When YMn2O4 (space group C2/c, #15) is calculated with SevenNet-0 (machine-learned potential) (remark: not the ground state), the shear modulus (Hill average) is 42.65 GPa, the Young's modulus (Hill average) is 113.3 GPa, the Poisson's ratio (Hill average) is 0.329, the longitudinal speed of sound in a polycrystal is 6.005 km/s, the transverse speed of sound in a polycrystal is 3.033 km/s and the elastic Debye temperature is 425.7 K.
When a nanosheet of GeS (in the GeSe lattice) is calculated with hybrid DFT (HSE06), the electron affinity is 3.3 eV.